bare Ru(0001), tricarbonyl(1,3-cyclohexadiene)ruthenium adsorbed, 1.01 nm² cell | transition-state theory on optB88-vdW//r²SCAN+rVV10 (remark: not checked against measurements) | Arrhenius parameter Ea of molecular desorption at 250 °C 3.27 eV | log10 of the first-order rate constant for molecular desorption in s⁻¹ at 150 °C -18.2 | log10 of the first-order rate constant for molecular desorption in s⁻¹ at 250 °C -10.7 | log10 of the first-order rate constant for molecular desorption in s⁻¹ at 350 °C -5.6 | log10 of the first-order rate constant for molecular desorption in s⁻¹ at 450 °C -2.0
α-cristobalite SiO2(101) surface with 4.9 single silanol groups per nm², N atom (in C6H17N2OZr; bonded to 2 C and Zr; one of 2 alike) of the adsorbed product of the step O-Zr(NEtMe)3* + H2O → O-Zr(NEtMe)2(OH)* + HNEtMe (earlier: Zr(NEtMe)4 binds at O-H and loses NEtMe as HNEtMe), areal coverage of 0.61 per square nanometer | PBEsol ΔSCF on r²SCAN+rVV10 geometries (remark: not checked against measurements; the product may have lower forms) | ΔBE(N 1s) vs. N bonded to 2 C and Zr in Zr(NEtMe)4(g) 0.07 eV
bond scission HCOOH(a) → CHOH(a) + O(a) on Mo(110) with an ethylbenzene adlayer of 1.7 molecules/nm², 1.75 nm² cell, PhEt: ethylbenzene | harmonic transition-state theory on r²SCAN+rVV10//rev-vdW-DF2 (remark: the same calculation in rev-vdW-DF2 missed its lab check on clean surfaces' barriers; the search may have missed a lower arrangement of the layer) | log10 of the forward rate constant in s⁻¹ at 200 °C 7.6 | log10 of the forward rate constant in s⁻¹ at 300 °C 8.6 | log10 of the forward rate constant in s⁻¹ at 400 °C 9.3 | log10(k_rev/s⁻¹) at 300 °C, per site at unit coverages -2.6
the reaction Al(CH3)2* + TiCl4* → Al(CH3)2Cl* + TiCl3* on Al-terminated Al3Ti(110) | harmonic transition-state theory on RPBE//rev-vdW-DF2 (remark: further bonds break past the saddle) | log10 k_fwd (s⁻¹ per site, unit coverages) at 200 °C 6.3 | log10 k_fwd (s⁻¹ per site, unit coverages) at 300 °C 7.4 | log10 k_fwd (s⁻¹ per site, unit coverages) at 400 °C 8.2